{"formula": "Ge dangling bond (backed by two Ge and one Si) with added Cl near the interface of SiO2 on relaxed Si0.25Ge0.75(001)", "case": "located in Si0.25Ge0.75, interface 2 at a distance of 0.5 Å", "xc": "r²SCAN", "remark": "one site in one model; shallow levels aren't counted; a lower structure may be missing", "charge state with the lowest formation energy at every Fermi level in the Si0.25Ge0.75 gap [e]": 0.00}